5-layer stack of MoS2 in AbA BcB CaC AcA CaC stacking, sites lettered from the bottom, anions in capitals by DFT (LDA) (remark: not checked against measurements) => ΔV (electrostatic potential averaged over atomic sites, layer 2 − layer 1, counted from the bottom) -68.5 mV, ΔV (electrostatic potential averaged over atomic sites, layer 3 − layer 2, counted from the bottom) -83.8 mV, ΔV (electrostatic potential averaged over atomic sites, layer 4 − layer 3, counted from the bottom) -2.6 mV, ΔV (electrostatic potential averaged over atomic sites, layer 5 − layer 4, counted from the bottom) -13.0 mV
a 5-layer stack of WS2 in AbA BcB CaC BcB CbC stacking, sites lettered from the bottom, anions in capitals by optB86b-vdW (remark: not checked against measurements) => ΔV (electrostatic potential averaged over atomic sites, layer 2 − layer 1, counted from the bottom) -49.6 mV, ΔV (electrostatic potential averaged over atomic sites, layer 3 − layer 2, counted from the bottom) -56.7 mV, ΔV (electrostatic potential averaged over atomic sites, layer 4 − layer 3, counted from the bottom) 56.0 mV, ΔV (electrostatic potential averaged over atomic sites, layer 5 − layer 4, counted from the bottom) -7.4 mV